First-principles data

crystal & space group & theory & result \\
\hline
Ti3GeO8 & C222 & r2SCAN & electronic part of the relative permittivity (ε$_{el}$) 5.42; lowest Γ-point optical vibrational wavenumber 126 cm⁻¹; top of the phonon spectrum at Γ with the LO–TO correction applied 851 cm⁻¹; ω$_{min}$ of the polar optical modes 170 cm⁻¹; Δn(0) 1.28 \\
PbDy2Te4 & P2/m & HSE06 & electronic part of the relative permittivity (ε$_{el}$) 8.96; lowest Γ-point optical vibrational wavenumber 35 cm⁻¹; top of the phonon spectrum at Γ with the LO–TO correction applied 166 cm⁻¹ \\
orthorhombic BaLu$_2$O$_4$ & Pnma, orthorhombic & r2SCAN & electronic part of the relative permittivity (ε$_{el}$) 4.10; lowest Γ-point optical vibrational wavenumber 51 cm⁻¹; top of the phonon spectrum at Γ with the LO–TO correction applied 581 cm⁻¹; ω$_{min}$ of the polar optical modes 123 cm⁻¹; Δn(0) 0.295 \\
tetragonal MgInGaO$_4$ & P4$_1$22, tetragonal & r2SCANh & electronic part of the relative permittivity (ε$_{el}$) 3.57; lowest Γ-point optical vibrational wavenumber 96 cm⁻¹; top of the phonon spectrum at Γ with the LO–TO correction applied 721 cm⁻¹ \\
orthorhombic Sr$_2$MgSb$_2$ & Cmc2$_1$, orthorhombic & HSEsol & electronic part of the relative permittivity (ε$_{el}$) 8.30; lowest Γ-point optical vibrational wavenumber 61 cm⁻¹; top of the phonon spectrum at Γ with the LO–TO correction applied 275 cm⁻¹ \\
trigonal ErCuSe$_2$ & P3m1, trigonal & r2SCANh & electronic part of the relative permittivity (ε$_{el}$) 7.70; lowest Γ-point optical vibrational wavenumber 74 cm⁻¹; top of the phonon spectrum at Γ with the LO–TO correction applied 230 cm⁻¹ \\
rhombohedral Bi$_2$MgMnO$_6$ & R3, rhombohedral & HSE06, on the structure from r2SCAN+U & electronic part of the relative permittivity (ε$_{el}$) 6.03 \\
huntite-type YAl$_3$(BO$_3$)$_4$ & - & r2SCANh & electronic part of the relative permittivity (ε$_{el}$) 3.01; lowest Γ-point optical vibrational wavenumber 84 cm⁻¹; top of the phonon spectrum at Γ with the LO–TO correction applied 1486 cm⁻¹ \\
cubic ordered AlSb$_{0.25}$As$_{0.75}$ & P$\bar{4}$3m, cubic & HSEsol & electronic part of the relative permittivity (ε$_{el}$) 8.77; lowest Γ-point optical vibrational wavenumber 87 cm⁻¹; top of the phonon spectrum at Γ with the LO–TO correction applied 398 cm⁻¹ \\
tetragonal In$_2$GeTe$_4$ & I$\bar{4}$, tetragonal & r2SCAN & electronic part of the relative permittivity (ε$_{el}$) 10.83 \\
TiNb2O6 & P321 & PBEsol+U & electronic part of the relative permittivity (ε$_{el}$) 7.10; lowest Γ-point optical vibrational wavenumber -229 cm⁻¹; top of the phonon spectrum at Γ with the LO–TO correction applied 792 cm⁻¹ \\
monoclinic Li$_4$Ni$_3$Mn(PO$_4$)$_4$ & Pm, monoclinic & HSE06, on the structure from r2SCAN+U & electronic part of the relative permittivity (ε$_{el}$) 2.94 \\
tetragonal ThOTe & P4/nmm, tetragonal & HSE06 & electronic part of the relative permittivity (ε$_{el}$) 7.48; lowest Γ-point optical vibrational wavenumber 70 cm⁻¹; top of the phonon spectrum at Γ with the LO–TO correction applied 565 cm⁻¹ \\
monoclinic SrW$_2$O$_6$ & C2/m, monoclinic & HSE06 & electronic part of the relative permittivity (ε$_{el}$) 4.35; lowest Γ-point optical vibrational wavenumber 110 cm⁻¹; top of the phonon spectrum at Γ with the LO–TO correction applied 825 cm⁻¹ \\
rhombohedral In$_7$Te$_{10}$ & R32, rhombohedral & r2SCAN & electronic part of the relative permittivity (ε$_{el}$) 8.42 \\
monoclinic CdZn$_2$O$_3$ & Cc, monoclinic & B3LYP & electronic part of the relative permittivity (ε$_{el}$) 4.20; lowest Γ-point optical vibrational wavenumber 72 cm⁻¹; top of the phonon spectrum at Γ with the LO–TO correction applied 541 cm⁻¹ \\